Within r²SCAN with HSE06 band edges, a sulfur dopant on a chlorine site in Ca₂VO₄Cl [Pbcm] (growth conditions most conducive to defect formation) is found to have a formation energy at the VBM for charge state 0 of 1.20 eV.
Within r²SCAN with HSE06 band edges, a bromine dopant on a selenium site in ordered Ba₀.₅Sr₀.₅CuSeF [P4mm] (1a site at x = 0, y = 0, z = 0.5, growth conditions giving the lowest defect formation energy) is found to have a formation energy at the VBM for charge state 0 of 3.00 eV.
Within r²SCAN with HSE06 band edges, a niobium dopant on a hafnium site in ordered CaHf₀.₅Zr₀.₅O₃ [P2₁/c] (growth conditions most conducive to defect formation) (remark: further charges may be stable) is found to have a formation energy at the VBM for charge state +1 of -3.95 eV, a formation energy at the VBM for charge state 0 of 0.63 eV, a formation energy at the VBM for charge state -1 of 5.55 eV, a formation energy at the VBM for charge state -2 of 11.00 eV and a formation energy at the VBM for charge state -3 of 17.53 eV.
Cl on O's site in Cd2BeO3 [Cmc21] (site 8b at 0.14 0.19 0.55, in the growth that favours it most) was studied in r²SCAN with HSE06 band edges (remark: further charges may be stable), where its formation energy at the VBM for charge state +1 equals -1.12 eV and its formation energy at the VBM for charge state 0 equals 0.99 eV.
A gadolinium dopant on a cadmium site in ordered Cd₀.₅Zn₀.₅Te [P3m1] (growth conditions most conducive to defect formation) was studied in r²SCAN+rVV10 with HSE06 band edges, where its formation energy at the VBM for charge state +1 equals 0.42 eV and its formation energy at the VBM for charge state 0 equals 2.10 eV.
A calcium-on-tungsten antisite defect in scheelite CaWO₄ (growth conditions most conducive to defect formation) was studied in r²SCAN with HSE06 band edges (remark: further charges may be stable), where its formation energy at the VBM for charge state +2 equals 2.35 eV, its formation energy at the VBM for charge state +1 equals 3.46 eV, its formation energy at the VBM for charge state 0 equals 5.18 eV, its formation energy at the VBM for charge state -1 equals 7.24 eV, its formation energy at the VBM for charge state -2 equals 9.79 eV and its formation energy at the VBM for charge state -3 equals 12.57 eV.
Within r²SCAN with HSE06 band edges, an aluminum dopant on a titanium site in Bi₁₂TiO₂₀ [I23] (growth conditions most conducive to defect formation) is found to have a formation energy at the VBM for charge state 0 of 1.51 eV.
Within r²SCAN+rVV10 with HSE06 band edges, an arsenic dopant on a germanium site in inverse perovskite Sr₃GeO [Pnma] (growth conditions most conducive to defect formation) (remark: further charges may be stable) is found to have a formation energy at the VBM for charge state +1 of -0.17 eV.
A tungsten dopant on a bismuth site in Y₃BiO₇ [P1̄] (1a site (0, 0, 0), in equilibrium with the host's decomposition products) was studied in r²SCAN with HSE06 band edges, where its formation energy at the VBM for charge state +1 equals -1.42 eV.
A native nitrogen interstitial in Ti₃O₃N₂ [Cmcm] (atomic chemical potentials pinned by the products of host decomposition) was studied in r²SCAN with HSE06 band edges (remark: further charges may be stable), where its formation energy at the VBM for charge state +3 equals -1.98 eV, its formation energy at the VBM for charge state +2 equals -0.26 eV and its formation energy at the VBM for charge state -1 equals 4.26 eV.
A terbium dopant on a germanium site in hexagonal GeO₂ (growth conditions most conducive to defect formation) was studied in r²SCAN with HSE06 band edges (remark: further charges may be stable), where its formation energy at the VBM for charge state +3 equals 0.27 eV, its formation energy at the VBM for charge state +2 equals 1.25 eV, its formation energy at the VBM for charge state +1 equals 2.59 eV, its formation energy at the VBM for charge state 0 equals 3.83 eV and its formation energy at the VBM for charge state -1 equals 6.18 eV.
Within r²SCAN+rVV10 with HSE06 band edges, a tin dopant on an arsenic site in As₂TeSe₂ [C2/m] (4i site, fractional coordinates 0.12, 0, 0.43, growth regime where this defect forms most readily) is found to have a formation energy at the VBM for charge state -1 of 1.03 eV.
Fe on Bi's site in Ag3BiCd2O6 [C2/m] (in equilibrium with the phases into which the crystal would decompose) was studied in r²SCAN with HSE06 band edges, where its formation energy at the VBM for charge state +1 equals 0.97 eV and its formation energy at the VBM for charge state 0 equals 0.84 eV.
An antimony dopant on a germanium site in Hf₃GeO₈ [P4̄3m] (growth conditions most conducive to defect formation) was studied in r²SCAN with HSE06 band edges, where its formation energy at the VBM for charge state +1 equals -2.11 eV, its formation energy at the VBM for charge state 0 equals 2.27 eV and its formation energy at the VBM for charge state -1 equals 6.42 eV.
Nb on Zr's site in BaZrO3 [R-3c] (in the growth that favours it most) was studied in r²SCAN with HSE06 band edges (remark: further charges may be stable), where its formation energy at the VBM for charge state +1 equals -3.75 eV, its formation energy at the VBM for charge state 0 equals 0.10 eV, its formation energy at the VBM for charge state -1 equals 4.89 eV and its formation energy at the VBM for charge state -2 equals 9.50 eV.
Within r²SCAN with HSE06 band edges, a carbon dopant on a zirconium site in baddeleyite (ZrO₂) (growth conditions most conducive to defect formation) (remark: further charges may be stable) is found to have a formation energy at the VBM for charge state +4 of -0.58 eV, a formation energy at the VBM for charge state +3 of -0.01 eV, a formation energy at the VBM for charge state +2 of 0.58 eV, a formation energy at the VBM for charge state +1 of 0.99 eV, a formation energy at the VBM for charge state 0 of 1.92 eV and a formation energy at the VBM for charge state -1 of 6.47 eV.
A native scandium interstitial in ScTaO₄ [Pnc2] (growth conditions most conducive to defect formation) was studied in r²SCAN with HSE06 band edges (remark: further charges may be stable), where its formation energy at the VBM for charge state +1 equals -0.24 eV.
A lanthanum dopant on a barium site in BaPbF₆ [R3̄] (growth conditions most conducive to defect formation) was studied in r²SCAN with HSE06 band edges, where its formation energy at the VBM for charge state +1 equals -2.41 eV and its formation energy at the VBM for charge state -1 equals 6.14 eV.
A chlorine dopant on an oxygen site in baddeleyite-type TiO₂ (4e site at (0.44, 0.18, 0.65), most favorable growth conditions for the defect) was studied in r²SCAN with HSE06 band edges (remark: further charges may be stable), where its formation energy at the VBM for charge state +1 equals -0.15 eV.
A niobium dopant on a tungsten site in Ba₂CaWO₆ [I4/m] (growth conditions most conducive to defect formation) was studied in r²SCAN with HSE06 band edges (remark: further charges may be stable), where its formation energy at the VBM for charge state -1 equals 2.02 eV.
Ta on Li's site in Li7TaO6 [R3] (site 3a at 0 0 0, in the growth that favours it most) was studied in r²SCAN with HSE06 band edges, where its formation energy at the VBM for charge state +1 equals -0.08 eV.
Interstitial Cd in Cd3ZnO4 [Pmn21] (in the growth that favours it most) was studied in r²SCAN with HSE06 band edges (remark: further charges may be stable), where its formation energy at the VBM for charge state +2 equals -2.06 eV, its formation energy at the VBM for charge state +1 equals -0.80 eV and its formation energy at the VBM for charge state 0 equals 0.49 eV.
Within r²SCAN with HSE06 band edges, W on Sb's site in Sr2SmSbO6 [P21/c] (in the growth that favours it most) (remark: further charges may be stable) is found to have a formation energy at the VBM for charge state +1 of -3.04 eV, a formation energy at the VBM for charge state 0 of 1.25 eV and a formation energy at the VBM for charge state -1 of 6.06 eV.
Within r²SCAN+rVV10 with HSE06 band edges, a chromium dopant on an antimony site in orthorhombic Sb₂S₃ (4c site at fractional coordinates (0.35, 0.25, 0.97), growth optimized for forming this defect) is found to have a formation energy at the VBM for charge state 0 of 0.86 eV and a formation energy at the VBM for charge state -1 of 2.23 eV.
An oxygen vacancy in NdMoO₄Br [P1̄] (2i site, fractional coordinates 0.18, 0.51, 0.46, growth regime where this defect forms most readily) was studied in r²SCAN with HSE06 band edges, where its formation energy at the VBM for charge state +2 equals -1.34 eV and its formation energy at the VBM for charge state +1 equals 0.23 eV.
Within r²SCAN with HSE06 band edges, a calcium-on-magnesium antisite defect in dolomite CaMg(CO₃)₂ [R3̄] (growth conditions most conducive to defect formation) (remark: further charges may be stable) is found to have a formation energy at the VBM for charge state 0 of 0.37 eV.
A tin vacancy in ordered Sn₀.₅Ge₀.₅O₂ [I4₁md] (growth conditions most conducive to defect formation) was studied in r²SCAN with HSE06 band edges, where its formation energy at the VBM for charge state +2 equals 5.61 eV.
Within r²SCAN with HSE06 band edges, a germanium-on-hafnium antisite defect in scheelite-type HfGeO₄ (growth conditions most conducive to defect formation) (remark: further charges may be stable) is found to have a formation energy at the VBM for charge state -2 of 10.05 eV.
Within r²SCAN with HSE06 band edges, Nb on Ga's site in ZnInGaO4 [R3m] (in the growth that favours it most) (remark: further charges may be stable) is found to have a formation energy at the VBM for charge state +2 of -4.25 eV and a formation energy at the VBM for charge state +1 of -1.50 eV.
A silicon dopant on a vanadium site in Ag₂VO₂(AsO₄) [P1̄] (growth conditions most conducive to defect formation) was studied in r²SCAN with HSE06 band edges, where its formation energy at the VBM for charge state +2 equals 2.51 eV, its formation energy at the VBM for charge state 0 equals 2.65 eV and its formation energy at the VBM for charge state -1 equals 3.97 eV.
Within r²SCAN with HSE06 band edges, a carbon dopant on a magnesium site in MgO [Fm3̄m] (growth conditions most conducive to defect formation) (remark: further charges may be stable) is found to have a formation energy at the VBM for charge state +2 of -0.50 eV.
Within r²SCAN+rVV10 with HSE06 band edges, a manganese dopant on a silver site in K₃Ag₃As₂ [R3̄m] (growth conditions most conducive to defect formation) is found to have a formation energy at the VBM for charge state +1 of 0.26 eV and a formation energy at the VBM for charge state 0 of 1.15 eV.